Simulation summary

Crystal; System; Theory; Remark; Activation barrier (from the start of the path) [eV]; Reverse barrier (from the adsorbed products) [eV]
a-SiO2 slab with a surface OH concentration of 4.1 per nm²; "reaction O-H* + O-Pd(acac)* → (O)2Pd* + Hacac (later ligand exchange; following O-H* + Pd(acac)2 → O-Pd(acac)* + Hacac; the grafted Pd is bonded to one O and one OH of the surface), 1.45 nm² cell"; RPBE//r2SCAN+rVV10; "r2SCAN+rVV10 missed its lab check on barriers; may be largely strain; one patch of a glass that a learned potential made"; 1.19; 0.12